DFT results

Task: estimate the HSE06 result for Sb on S's site in wurtzite CdS (P63mc) (remark: not checked against measurements).
Answer: trap level E$_{t}$ − E$_{v}$ (+3/+1) 0.60 eV, trap depth E$_{c}$ − E$_{t}$ (+3/+1) 1.62 eV, trap level E$_{t}$ − E$_{v}$ (+1/0) 0.62 eV, trap depth E$_{c}$ − E$_{t}$ (+1/0) 1.60 eV, trap level E$_{t}$ − E$_{v}$ (0/-1) 1.28 eV and trap depth E$_{c}$ − E$_{t}$ (0/-1) 0.95 eV

Q: What does ωB97M-V//PBE0-D3(BJ) give for gaseous In(OMe)?
A: The ground-state multiplicity is 1.

Task: estimate the rev-vdW-DF2//r2SCAN+rVV10 result for 1,2,4-triazole adsorbed on dried amorphous SiO2, with strained, exposed Si and 1.4 free OH per nm² (coverage 0.69 per nm², intact) (remark: the same calculation in r2SCAN+rVV10 missed its lab check; one small patch, and a learned potential made the glass; the surface is metastable, as it has a lower form).
Answer: E$_{ads}$ (negative for stable adsorption) -1.64 eV

Q: What does ωB97X-D3(BJ) give for gaseous AlH2Cl⁻ (doublet, anion of: chlorodihydridoaluminium)?
A: The Hirshfeld partial charge on aluminum is -0.11 e, the Hirshfeld (stockholder) charge of each H atom is -0.24 e, the Hirshfeld partial charge on chlorine is -0.41 e, the spin population (Hirshfeld) of the aluminum atom is 0.82, the Hirshfeld spin population per H atom is 0.06 and the spin population (Hirshfeld) of the chlorine atom is 0.07.

Q: What does HSE06 give for a substitutional chlorine impurity (Cl_O) in amorphous In-Ga-Zn-O of composition In:Ga:Zn = 2:3:1 (at an O site originally bonded to Ga at 1.83 Å, In at 2.01 Å, In at 2.33 Å) (remark: a learned potential made the glass; not checked against measurements; one site in one model; the ion has left its site, so it's more like an interstitial near a neutral vacancy)?
A: The trap depth E$_{c}$ − E$_{t}$ (+1/-1) is -0.03 eV.

Q: What does LDA give for Ge-substituted rutile TiO$_{2}$ (1 Ge_Ti per 8-f.u. cell) ((110) film at 0% biaxial strain, space group C2/m, the ideal rutile cell's axes a ≤ b) (remark: the same calculation in PBEsol on the r2SCAN+rVV10 structure missed its lab check; for one orientation of the dopants)?
A: The optical dielectric constant ε$_{opt}$ (E ∥ a) is 6.93, the relative permittivity at optical frequencies for E ∥ b is 6.93 and the electronic (ion-clamped) permittivity along c is 8.23.

Q: What does RPBE//r2SCAN+rVV10 give for the reaction Hf(NEtMe)4 → C12H31HfN4* + H* (by C-H scission, on the surface's metal atoms; Hf(NEtMe)4 = tetrakis(ethylmethylamido)hafnium) on W(110) with a (2×1) overlayer of 0.5 ML O in threefold hollow sites (1.13 nm² cell) (remark: r2SCAN+rVV10 missed its lab check on barriers; crowded by its periodic images)?
A: The energy barrier with respect to the adsorbed state is 0.43 eV and the ΔE$_{TS}$ (vs. separated reactants) is 1.95 eV.

Q: What does HSE06 give for a Hf atom (bonded to 6 O at 1.96 to 2.19 Å; 1.2 Å into the amorphous HfO2 from the SiO2/HfO2 interface nearest the channel's lower face) in a stack of HfO2/SiO2 on Si(001) (model 2) (remark: one small model of the interface)?
A: The ground-state Hf partial charge from intrinsic atomic orbitals is 1.59 e.

Task: estimate the r²SCAN result for Cu migration by the vacancy mechanism in MoC (P-6m2) (on Mo's site, paired with a vacancy of Mo) (remark: not checked against measurements; activation energies built on it missed their lab check).
Answer: activation energy for migration within the (001) plane 2.69 eV, upper bound on the migration barrier for three-dimensional diffusion 3.48 eV and peak energy of the highest impurity–vacancy exchange step, measured from the most strongly bound impurity–vacancy pair 1.54 eV

Task: estimate the HSE06 on r2SCAN+rVV10 geometries result for La-doped layered hexagonal Al$_{0.83}$Sc$_{0.17}$N (4.17% of cation sites, layers held flat) (stress-free, one quasi-random Al38Sc8La2N48 cell) (remark: not checked against measurements).
Answer: ΔE vs. wurtzite (B4) 199.6 meV per formula unit

Q: What does PBEsol + dilute-defect thermodynamics give for antisite aluminum on the nickel sublattice in orthorhombic Ni$_{5}$Al$_{3}$ (#65) (site of multiplicity 4 and symmetry 2mm, with the a axis shorter than b) (remark: not checked against measurements)?
A: The E$_{f}$^eff (300 °C, stoichiometric) is 1.51 eV, the apparent defect formation energy at 300 °C, 0.2 at.% excess Al is 1.07 eV and the apparent defect formation energy at 300 °C, 0.2 at.% excess Ni is 1.95 eV.

Task: estimate the RPBE//rev-vdW-DF2 result for the reaction Rh(C2H4)2Cp(g) + 5/2 CH3CH(CH3)OH(g) → Rh(s) + 5/2 CH3C(CH3)O(g) + 9/2 C2H4(g) (remark: this method missed its lab check, putting depositions too far uphill).
Answer: reaction energy from total electronic energies 1.03 eV, free energy change of the reaction at 200 °C, 1 bar of each gas -2.25 eV, free energy change of the reaction at 300 °C, 1 bar of each gas -2.86 eV and free energy change of the reaction at 400 °C, 1 bar of each gas -3.47 eV

Task: estimate the optB88-vdW//rev-vdW-DF2 result for the surface reaction Ta(CH$_{3}$O)$_{3}$(NH$_{2}$)(ads) → Ta(CH$_{3}$OH)(CH$_{3}$O)$_{2}$(NH)(ads) on N-terminated ε-TaN(10$\bar{1}$1) (remark: this method puts whole depositions too far uphill).
Answer: ΔE$_{rxn}$ (species adsorbed separately) 0.78 eV

Task: estimate the rev-vdW-DF2 result for phosphorus adatom on the aluminum-terminated RuAl(100) surface.
Answer: d(P_ads–Al_surf), shortest 2.49 Å and d(P_ads–Ru_surf), shortest 2.80 Å

Task: estimate the scalar-relativistic LDA result for an isolated system of one neutral nitrogen atom and one neutral zirconium atom (lowest electronic state found, head-on collision, by centre-of-mass energy) (remark: not checked against measurements).
Answer: classical turning point at 1 eV 1.254 Å, classical turning point at 3 eV 1.223 Å, classical turning point at 10 eV 1.142 Å, classical turning point at 30 eV 1.011 Å, classical turning point at 100 eV 0.820 Å and classical turning point at 300 eV 0.624 Å

Q: What does rev-vdW-DF2 give for CH$_{4}$(ads) → CH$_{3}$(ads) + H(ads) on Si-terminated RhSi(011) (MnP type, axes b < a < c) (remark: not checked against measurements)?
A: The ΔE$_{rxn}$ (species adsorbed separately) is -0.31 eV.

Task: estimate the HSE06 on r2SCAN geometries result for an O atom (bonded to 1 In and 2 Ga; 3.26 Å from the defect) at an O vacancy holding one H (charge +1; as H on metal; the missing O was bonded to 2 In and 2 Zn; nearest metals Zn at 1.9 Å, In at 2.0 Å, In at 2.4 Å, Zn at 2.5 Å and Zn at 3.8 Å) in amorphous InGaZnO4 (remark: such values missed their lab check; a learned potential made the glass).
Answer: ¹⁷O C_Q 4.92 MHz

Q: What does HSE06 (partly with r2SCAN force constants) + T-matrix and Boltzmann transport give for a substitutional carbon impurity at the silicon site in β-Si$_{3}$N$_{4}$ (#176) (charge -2, C relaxed off the site, no free-carrier scattering, 1e20 defects/cm³, averaged over directions) (remark: the same calculation in r2SCAN missed its lab check on dopants that give free carriers; the defect's scattering is probably a little low; this method makes the pure crystal's conductivity far too high)?
A: The κ$_{ph}$ at 300 K for a 20 nm phonon-boundary scattering length is 18.2 W m-1 K-1, the κ$_{ph}$ at 300 K for a 100 nm phonon-boundary scattering length is 36.9 W m-1 K-1 and the κ$_{ph}$ at 300 K for a 1000 nm phonon-boundary scattering length is 71.7 W m-1 K-1.

Q: What does r2SCAN+rVV10 give for HfO$_{2}$:Gd (Pca2₁, 12.5% cation-site substitution, 3.12% of O sites vacant for charge balance) ((001) film at 0% biaxial strain, one quasi-random Hf28Gd4O62 cell, single domain, axis 1 the long one and 3 along the polarization as counted from fluorite) (remark: not checked against measurements)?
A: The d$_{33}$,f along the film normal is -2.08 pm/V.

Task: estimate the ωB97M-V/SMD//B3LYP-D4 result for the fourth transition state in the aqueous cleavage of the Si-N bond of Si(NH2)3-NHSi(OH)3 (a cluster model of silicon nitride) by F⁻ (3 further explicit waters, etchant at 1 mol/L, associative path; at this point: H transfer).
Answer: WBI(Si–N_leaving) 0.41, net atomic charge of the silicon centre from intrinsic atomic orbitals 1.78 e and IAO charge on the leaving N -0.97 e

Q: What does HSE06-D3(BJ)//r2SCAN+rVV10 give for the reaction Ru(tmm)(CO)3 → Ru(tmm)(CO)2* + CO (Ru(tmm)(CO)3 = tricarbonyl(trimethylenemethane)ruthenium) at a full inhibitor layer of 3-hexyne (bound by hexyne + H* → C6H11*; 2.7 per nm²) on amorphous MoO$_{3}$, OH coverage 4.1 nm⁻² (native MoOx model) (1.46 nm² cell) (remark: not checked against measurements; one patch of a glass that a learned potential made)?
A: The energy of the adsorbed products relative to the separated reactants is 1.29 eV and the ΔE$_{rxn}$ (separated reactants → separated products) is 1.34 eV.

Q: What does LDA on r2SCAN+rVV10 geometries give for an unsupported 6-cation-layer (001) slab cleaved from ferroelectric o-HfO$_{2}$ (Pca21) (polar axis c, with 2 HCl taken up on each face per 26 Å² cell, faces named by its polarization as cut) (remark: not checked against measurements; the film left that phase as it relaxed, and what it became depends on the search; sensitive to the arrangement of H)?
A: The vacuum level offset ΔE$_{vac}$ (positive polar face minus negative polar face) is -0.01 eV.

Task: estimate the B3LYP-D4/C-PCM result for the second intermediate in the aqueous cleavage of the Si-O bond of Si(OH)2-O in the ring Si(OH)2O(SiH2O)2 (a cluster model of strained SiO2) by H3PO4 (3 further explicit waters, etchant at 1 mol/L, associative path; at this point: adduct).
Answer: interatomic distance r(Si-O) for the bond to the departing group 1.739 Å

Task: estimate the rev-vdW-DF2 result for cyclo-[CH$_{2}$CH$_{2}$CH$_{2}$CH$_{2}$CH] on Si-terminated NiSi$_{2}$(111).
Answer: net adsorbate charge (Bader partitioning of the electron density) -0.60 e, adsorption-induced work function shift Δφ for a surface area of 1.15 nm² per adsorbate -0.34 eV and highest harmonic vibrational frequency of the adsorbate 2996 cm-1

Task: estimate the transition-state theory on rev-vdW-DF2//r2SCAN+rVV10 result for the reaction AsH3(g) → AsH2* + H* (dissociative adsorption) at the two atoms of one dimer (bare Si and bare Si) on clean Si(001)-2×1 with one Ga atom at the nearest top-layer site of the same type, not bonded to the site (2.36 nm² cell) (remark: r2SCAN+rVV10 missed its lab check on barriers).
Answer: log10 of the rate in s⁻¹ per unoccupied site for gas-phase reactant at 1 Torr crossing the barrier at 400 °C 3.6, log10 of the rate in s⁻¹ per unoccupied site for gas-phase reactant at 1 Torr crossing the barrier at 600 °C 3.4, log10 of the rate in s⁻¹ per unoccupied site for gas-phase reactant at 1 Torr crossing the barrier at 800 °C 3.3, log10 of the rate in s⁻¹ per unoccupied site for gas-phase reactant at 1 Torr crossing the barrier at 1000 °C 3.3, log10 k$_{ads}$→TS (k in s⁻¹) at 400 °C 9.2 and log10 k$_{ads}$→TS (k in s⁻¹) at 600 °C 10.0

Q: What does PW6B95-D3(BJ)//ωB97X-D3(BJ) give for gas-phase ligand exchange between Al(CH$_{3}$)$_{2}$Cl and Zn(C$_{2}$H$_{5}$)$_{2}$ to form Al(C$_{2}$H$_{5}$)(CH$_{3}$)Cl and Zn(C$_{2}$H$_{5}$)(CH$_{3}$) (remark: not checked against measurements)?
A: The reaction enthalpy ΔH$_{r}$ (298 K) is -3.6 kJ/mol.

Q: What does DLPNO-CCSD(T)/CBS//B3LYP-D4 plus ωB97M-V/SMD solvation give for the aqueous cleavage of the Si-N bond of SiF3-NHSiH3 (a cluster model of silicon nitride) by NH2OH (by its O) (3 further explicit waters, etchant at 1 mol/L, associative path) (remark: this method missed its lab check)?
A: The G$_{rel}$ of the 4th TS (H transfer, 25 °C, zero at separated reactants) is 27.8 kJ/mol, the free energy ΔG of the fourth reaction intermediate referenced to infinitely separated reactants (adduct, 25 °C) is -6.1 kJ/mol, the Gibbs free energy of the fifth intermediate (adduct) relative to the separated reactants at 25 °C is -30.7 kJ/mol, the ΔG(TS6, Si–N cleavage) vs. separated reactants at 25 °C is -13.4 kJ/mol and the Gibbs free energy of the product complex relative to the separated reactants at 25 °C is -33.7 kJ/mol.

Q: What does rev-vdW-DF2 give for atomic hydrogen adsorbed on molybdenum (110) with fluorine preadsorbed at 7.1 atoms/nm² (1.12 nm² cell) (remark: this method missed its lab check on clean surfaces)?
A: The formation energy w.r.t. H$_{2}$ gas is -0.45 eV and the adsorption energy difference from the bare surface (positive if weaker) is 0.26 eV.

Q: What does r2SCAN+rVV10 give for the removal of one surface atom as ZnF2(g) on rearranged form of fluorinated wurtzite ZnO(10-10), with F, after adsorbing 4.5 HF per nm² (1.34 nm² cell) (remark: not checked against measurements; a rebuilt layer, which a real surface needn't reach; an upper bound)?
A: The ΔE$_{rem}$ (minimum over sites found, any ligands supplied by the surface) is 3.11 eV.

Q: What does rev-vdW-DF2 on r2SCAN+rVV10 geometries give for the reaction B-O + H2O → B-OH + H-O of one molecule with one B-O bond in borosilicate glass with four B to 15 Si (modelled as Si30B8O72) (at one 1.36 Å bond picked as typical, with the attacked B bonded to 3 O, and the leaving O to 1 B and 1 Si at an angle of 150° to the bond) (remark: the same calculation in r2SCAN+rVV10 missed its lab check on reaction energies; the glass is a bond-switching model)?
A: The ΔE$_{rxn}$ (vs. free molecule + empty glass, negative = favourable) is -0.27 eV.

Q: What does PBE0-D3(BJ)//ωB97X-D3(BJ) give for I-atom loss on electron ionization of gaseous CF$_{2}$BrI (products: CF$_{2}$Br⁺ + I + 2 e⁻)?
A: The 0 K thermochemical threshold energy is 10.40 eV.

Q: What does ωB97M-V//ωB97X-D3(BJ) give for the gas-phase dissociative electron attachment e⁻ + ScH(vinyl)2 → ScH(vinyl) + C2H3⁻ (remark: not checked against measurements)?
A: The 0 K thermochemical threshold energy is 2.87 eV.